- tetragonal indium monotelluride (space group No. 140): DFT (r2SCAN) D_calc 6.04 g/cm^3, ΔE vs. competing phases 93 meV atom⁻¹, atomisation energy per atom 2.72 eV per atom; vs experiment: density = 6.29 g/cm³ (298 K)
- Co₈Ni₄P₅ (space group No. 87): DFT-PBE volume 11 Å3/atom